Within WC, ZrSi₂O₆ (C222, #21) is found to have a computed band gap of 5.2 eV.